crystal & symmetry & functional & ħω_p [eV] & rms Fermi velocity ⟨v_F²⟩^(1/2) [×10⁵ m/s] & ρ$_{0λ}$ product [×10⁻¹⁶ Ω m²] & ħω_p,min [eV] & maximum plasma frequency [eV] & product of bulk resistivity and mean free path (ρ$_{0λ}$) along the optimal axis [×10⁻¹⁶ Ω m²] \\
\hline
NbVAu & Fmm2 & r2SCAN meta-GGA & 4.16 & 4.10 & 13.1 & 3.70 & 4.53 & 11.3 \\